First-principles data

- quartz (SiO2) (P3_221), pair made of F at the O position and B at the Si position, charge 0, C1 symmetry, local vibrational mode: the 2nd highest of 5: HSE06 at r2SCAN's lattice (remark: its lab check passed, but had no case like this) harmonic frequency ω 1361 1/cm
- 4H-SiC (P63mc), interstitial N, 4H polytype, charge 0, Cs symmetry, local vibrational mode: the 3rd highest of 4: r²SCAN harmonic frequency ω 1045 1/cm, harmonic vibrational frequency with the defect's ¹⁴N replaced by ¹⁵N 1019 1/cm